amorphous Ga-Zn oxide (Ga:Zn = 5:1), O atom (bonded to 1 Ga and 3 Zn; 3.79 Å from the defect) at an O vacancy with one H 3.9 Å away (charge -1; as H on metal; the missing O was bonded to 2 Ga and 2 Zn; the metals nearest to the vacant site are Ga at 1.4 Å, Ga at 1.7 Å, Ga at 2.1 Å, Ga at 3.0 Å and Ga at 3.6 Å) by LAK on r2SCAN geometries (remark: such values missed their lab check; a learned potential made the glass; metals trap two of the electrons) => ¹⁷O QCC (C_Q) -2.72 MHz
In-Ga-Zn oxide (amorphous, 5:1:3 metal atomic ratio), O atom (bonded to 3 In and 1 Zn; 3.61 Å from the defect) at an O vacancy (charge +2; the missing O was bonded to 2 In and 2 Zn; nearest metals In at 2.3 Å, In at 2.5 Å, Zn at 2.5 Å, Zn at 2.7 Å and Zn at 2.8 Å) by LAK on r2SCAN geometries (remark: such values missed their lab check; a learned potential made the glass; includes a lasting rearrangement of the glass) => ¹⁷O QCC (C_Q) 2.41 MHz
WC (P$\bar{6}$m2), Pd diffusion via vacancies, on the W sublattice, in a pair with one W vacancy by r²SCAN (remark: not checked against measurements) => solute–vacancy binding energy (positive = attractive) 0.89 eV
sapphire (Al$_{2}$O$_{3}$), Ga$_{\mathrm{Al}}$–Ga$_{\mathrm{Al}}$ pair, charge +1, spin 1/2, about C1 symmetry, nucleus: Al with 6 O at 1.82 to 1.99 Å, 1.86 Å from the atom with the most spin by HSE (remark: the isotropic part lacks core polarization) => ²⁷Al principal hyperfine constant A$_{ii}$ (smallest in magnitude) -24.1 MHz, ²⁷Al principal hyperfine constant A$_{ii}$ (middle in magnitude) -26.6 MHz, ²⁷Al principal hyperfine constant A$_{ii}$ (largest in magnitude) -27.0 MHz
Cu (Fm$\bar{3}$m), pair of substitutional vanadium (replacing copper) and interstitial oxygen atoms, 108-site supercell, pair separation 4.09 Å, 1 common host neighbor, O coordinated by 6 Cu by r²SCAN (remark: not checked against measurements) => binding energy (positive for attraction) 0.032 eV
TaN (P$\bar{6}$m2), Na diffusion via vacancies, Ta-substitutional, in a pair with V_Ta, rich limits at Δμ$_{i}$ = 0 or zero vacancy formation energy, whichever is reached first, without other compounds by optB86b-vdW on r2SCAN geometries (remark: the same calculation in r2SCAN missed its lab check; a structure wasn't relaxed in its final electronic state; diffusion in real samples may be far faster) => E$_{a}$ for diffusion, equilibrium c$_{v}$, Ta-rich 5.82 eV, E$_{a}$ for diffusion, equilibrium c$_{v}$, N-rich 3.15 eV
Ga$_{2}$O$_{3}$ (C2/m), (101) cleavage, β-gallia structure, lattice parameters b < c < a, monoclinic angle 104°, corrugated surfaces interpenetrating by 1.27 Å, gallium termination on each by r²SCAN (remark: not checked against measurements; may depend on the slab's thickness; the clean faces are a reconstruction, which may need heat to form) => relaxed work of separation W$_{sep}$ in the 1×1 surface cell (both surfaces combined) 3.07 J m-2
CH$_{4}$ adsorbed on (2×2)-reconstructed GaAs(100) ending in As-S pairs, non-dissociative adsorption, θ = 0.78 nm⁻² by rev-vdW-DF2//r2SCAN+rVV10 (remark: not checked against measurements) => binding energy to the surface (negative if bound) -0.17 eV
wet-etch step in which H$_{3}$PO$_{4}$ in water breaks the Hf-O bond of the HfO$_{2}$ cluster model Hf(OH)$_{2}$F-OHf(OH)$_{3}$, microsolvated by 3 additional H2O, etchant at 1 M, associative route (new group binds the metal first), not the lowest identified by PBE0-D3(BJ)/SMD//B3LYP-D4 (remark: this method missed its lab check; the metal has fewer neighbors than in many solids, so may react far more easily than its film; the metal may hold too few waters; ωB97M-V's barriers on metals are below measured ones; forms with a further bridge, which can be much lower, were left out) => Δ‡G at 25 °C (greatest increase from the reactants or any preceding local minimum) 47.3 kJ/mol
the aqueous cleavage of the Si-N bond of Si(OH)3-NHSiH3 (a cluster model of silicon nitride) by water, no further explicit waters, etchant at 1 mol/L, an alternative to the lowest path found, associative path by DLPNO-CCSD(T)/CBS//B3LYP-D4 plus ωB97M-V/SMD solvation (remark: this method missed its lab check; ωB97M-V's Si-N barriers are far below those from measured etch rates) => Δ‡G at 25 °C (greatest increase from the reactants or any preceding local minimum) 136.8 kJ/mol
amorphous SiO$_{2}$ slab bearing 4.1 OH per square nanometer of surface, loss peak (mostly the antisymmetric deformation of CH3 bonded to N) in the infrared difference spectrum (after less before, reacting groups only, field normal to the surface, 20 cm-1 line width) of the step O-H* + (O)2Hf(NEtMe)2* → (O)3Hf(NEtMe)* + HNEtMe (earlier: Hf(NEtMe)4 binds at O-H and loses NEtMe as HNEtMe, then the grafted group loses NEtMe as HNEtMe to another O-H), cell area 1.5 nm² by r2SCAN+rVV10 (remark: not checked against measurements; one small patch, and a learned potential made the glass; the product may have lower forms) => magnitude of the negative IR difference peak per cell, as the intensity of one line of equal height 4.8 km/mol
an intermediate of the gas-phase reaction MoO2Br2 + Si(OH)3(Si(OH)3) → MoO2(Si(OH)3)Br + SiBr(OH)3, singlet, whose only reacting bonds are the old Si-Si and the new Si-Br, off the path; second reactant: a molecular model of an oxygen vacancy, which is an Si-Si bond; surface modeled: silica by PW6B95-D3(BJ)//ωB97X-D3(BJ) (remark: not checked against measurements) => H$_{rel}$ (298 K, separated reactants as zero) -31.1 kJ/mol
In-Ga-Zn oxide (amorphous, 1:1:4 metal atomic ratio), O atom (bonded to 1 Ga and 2 Zn; to 1 In, 1 Ga and 2 Zn without the defect; 3.46 Å from the defect) at an O vacancy (charge +2; the missing O was bonded to 1 In, 1 Ga and 2 Zn; nearest metals Zn at 2.1 Å, Zn at 2.3 Å, Ga at 2.3 Å, In at 2.6 Å and Ga at 2.9 Å) by HSE06 on r2SCAN geometries (remark: such values missed their lab check; a learned potential made the glass) => ¹⁷O QCC (C_Q) 2.34 MHz
a-SiO$_{2}$/a-InGaZnO$_{4}$ stack (model 2), added Sn atom (bonded to 5 O at 1.98 to 2.28 Å and 1 F at 2.10 Å; 4.1 Å into the amorphous InGaZnO4 from the interface) at Sn on Ga's site with added F (charge 0; 5.0 Å into the amorphous InGaZnO4 from the interface) in a stack by HSE06 ΔSCF (remark: atoms' shifts narrowly missed their lab check; one small model of the interface) => Sn 3d5/2 core-level binding energy referenced to the a-InGaZnO$_{4}$ VBM (calibrated against one experimental line) 484.67 eV
W_3 on clean RuAl(110), lowest-energy structure found, unreacted with the surface by RPBE (remark: the same calculation in r2SCAN+rVV10 missed its lab check) => energy gain per atom on clustering of isolated adatoms (positive if clustering is favourable) 0.25 eV, dissociation energy for loss of one atom as an isolated adatom 0.35 eV, E$_{f}$/atom, referenced to the bulk metal 1.70 eV, mean adsorption energy per atom relative to free atoms (positive = exothermic) 5.95 eV
Ni(tmeda)Cl$_{2}$ + NH$_{2}$ → Ni(CH$_{3}$N(CH$_{3}$)CH$_{2}$CHN(CH$_{3}$)CH$_{3}$)Cl$_{2}$ + NH$_{3}$ in the gas phase, tmeda: tetramethylethylenediamine by PBE0-D3(BJ)//ωB97X-D3(BJ) (remark: the same calculation in ωB97M-V missed its lab check on transition metals' reaction enthalpies; spin-contaminated) => ΔH of reaction at 298 K -86.1 kJ/mol